DFT results

[MACE-MPA-0 (machine-learned potential)] MgInAlO4 in Imma, -1.5% biaxial strain in the (001) plane: energy relative to the unstrained cell = 3.521 meV/atom, mean in-plane stress, positive in tension = -3.313 GPa
[PET-OMat-S (machine-learned potential)] ordered MoAs0.75P0.25 in C2, -1% biaxial strain in the (100) plane: energy relative to the unstrained cell = 3.985 meV/atom, mean in-plane stress, positive in tension = -4.061 GPa
[rev-vdW-DF2] lead monoxide in Pmn21, -1.6% biaxial strain in the (010) plane: energy relative to the unstrained cell = 2.741 meV/atom, mean in-plane stress, positive in tension = -1.379 GPa
[DFT (PBE)] Ga2Al2As3Bi in Pm, +3% biaxial strain in the (001) plane: energy relative to the unstrained cell = 16.71 meV/atom, mean in-plane stress, positive in tension = 3.270 GPa
[MACE-MPA-0 (machine-learned potential)] RuCoAl2 in P4/mmm, +4.5% shear strain between [110] and [001]: energy relative to the unstrained cell = 9.438 meV/atom, shear stress = 5.327 GPa
[MEAM (force field)] hcp cobalt metal in P63/mmc, -1.5% biaxial strain in the (0001) plane: energy relative to the unstrained cell = 6.075 meV/atom, mean in-plane stress, positive in tension = -6.067 GPa
[DFT (PBE)] ordered Ga0.75Al0.25N in Cm, +1% biaxial strain in the (001) plane: energy relative to the unstrained cell = 2.358 meV/atom, mean in-plane stress, positive in tension = 3.350 GPa
[DFT (PBEsol)] In4Ga2PAs5 in C2, +0.75% biaxial strain in the (001) plane: energy relative to the unstrained cell = 0.686 meV/atom, mean in-plane stress, positive in tension = 0.610 GPa
[MACE-MPA-0 (machine-learned potential)] Hf3Ta2WN6 in P-6, +2.4% uniaxial strain along [1-100]: energy relative to the unstrained cell = 3.452 meV/atom, uniaxial stress, positive in tension = 3.934 GPa
[GFN1-xTB (tight binding)] In4GaAlN6 in Cm, -2.4% uniaxial strain along [100]: energy relative to the unstrained cell = 2.750 meV/atom, uniaxial stress, positive in tension = -2.345 GPa
[DFT (PBEsol)] Pb3Zr2TiO9 in Pm, +2% biaxial strain in the (001) plane: energy relative to the unstrained cell = 5.371 meV/atom, mean in-plane stress, positive in tension = 3.197 GPa
[PET-MAD-S 1.6 (machine-learned potential)] ordered In0.25Ga0.25Al0.5N in I-4, +2.4% uniaxial strain along [100]: energy relative to the unstrained cell = 3.627 meV/atom, uniaxial stress, positive in tension = 4.283 GPa
[CHGNet 0.3.0 (machine-learned potential)] monoclinic gadolinium(III) oxide in C2/m, -2.4% biaxial strain in the (001) plane: energy relative to the unstrained cell = 12.12 meV/atom, mean in-plane stress, positive in tension = -5.555 GPa
[PET-OMat-S (machine-learned potential)] Ge3Si5 in P3m1, +5.4% shear strain between [1-100] and [11-20]: energy relative to the unstrained cell = 10.23 meV/atom, shear stress = 2.843 GPa
[DFT (PBEsol)] MgZn2O3 in P3m1, -2% biaxial strain in the (0001) plane: energy relative to the unstrained cell = 6.403 meV/atom, mean in-plane stress, positive in tension = -4.386 GPa
[DFT (PBEsol)] molybdenum(IV) sulfide, atomically thin sheet, +1.5% uniaxial strain along a shortest lattice vector: energy relative to the unstrained cell = 2.357 meV/atom, uniaxial stress, positive in tension = 1.873 N/m
[PET-OMat-S (machine-learned potential)] PbSnSeTe in P4/mmm, -3% biaxial strain in the (001) plane, other dimensions held: energy relative to the unstrained cell = 23.09 meV/atom, mean in-plane stress, positive in tension = -4.218 GPa
[r2SCAN+rVV10] 2H-tungsten(IV) selenide in P63/mmc, -1.5% biaxial strain in the (0001) plane: energy relative to the unstrained cell = 7.311 meV/atom, mean in-plane stress, positive in tension = -3.829 GPa
[SevenNet-l3i5 (machine-learned potential)] anti-Ruddlesden–Popper Ba4As2O, +0.8% biaxial strain in the (100) plane: energy relative to the unstrained cell = 0.868 meV/atom, mean in-plane stress, positive in tension = 0.505 GPa
[DFT (PBE)] ordered Sn0.5Ge0.5O2 in I-4m2, +1.2% uniaxial strain along [001]: energy relative to the unstrained cell = 0.706 meV/atom, uniaxial stress, positive in tension = 1.619 GPa
[MACE-MPA-0 (machine-learned potential)] ordered In0.75Ga0.25Se in Cmmm, -1.5% uniaxial strain along [001]: energy relative to the unstrained cell = 0.781 meV/atom, uniaxial stress, positive in tension = -0.657 GPa
[DFT (PBEsol)] YSc4N5 in R-3m, +0.8% biaxial strain in the (10-10) plane: energy relative to the unstrained cell = 1.943 meV/atom, mean in-plane stress, positive in tension = 3.579 GPa
[rev-vdW-DF2] PdSeS in P21/c, -0.5% biaxial strain in the (001) plane: energy relative to the unstrained cell = 0.465 meV/atom, mean in-plane stress, positive in tension = -0.615 GPa
[DFT (PBE)] AgInSeTe in I212121, -1.6% biaxial strain in the (001) plane: energy relative to the unstrained cell = 1.915 meV/atom, mean in-plane stress, positive in tension = -0.601 GPa
[PET-OMat-S (machine-learned potential)] B1 barium monotelluride, -1.2% uniaxial strain along [001]: energy relative to the unstrained cell = 1.350 meV/atom, uniaxial stress, positive in tension = -0.826 GPa
[SevenNet-l3i5 (machine-learned potential)] CoPt2Ni3Si6 in P4mm, +1% biaxial strain in the (001) plane: energy relative to the unstrained cell = 1.234 meV/atom, mean in-plane stress, positive in tension = 1.538 GPa
[DFT (PBEsol)] ScInAl4N6 in Cm, +0.75% biaxial strain in the (010) plane: energy relative to the unstrained cell = 1.053 meV/atom, mean in-plane stress, positive in tension = 2.263 GPa
[CHGNet 0.3.0 (machine-learned potential)] Ga3AsSb2 in P3m1, +3% biaxial strain in the (0001) plane: energy relative to the unstrained cell = 6.650 meV/atom, mean in-plane stress, positive in tension = 1.238 GPa
[GFN1-xTB (tight binding)] ordered Ga0.875Al0.125N in P3m1, +2% biaxial strain in the (0001) plane: energy relative to the unstrained cell = 6.605 meV/atom, mean in-plane stress, positive in tension = 3.928 GPa
[MACE-MPA-0+D3(BJ) (machine-learned potential)] bismuth disulfide in C2/m, +0.8% uniaxial strain along [100]: energy relative to the unstrained cell = 0.300 meV/atom, uniaxial stress, positive in tension = 0.521 GPa
[DFT (PBE)] Fe6CoPt in P4/mmm, -3% uniaxial strain along [110], other dimensions held (remark: doubtful): energy relative to the unstrained cell = 9.655 meV/atom
[DFT (PBEsol)] ordered Mg0.5Zn0.5S0.25Se0.75 in P3m1, +1% biaxial strain in the (0001) plane: energy relative to the unstrained cell = 1.375 meV/atom, mean in-plane stress, positive in tension = 1.015 GPa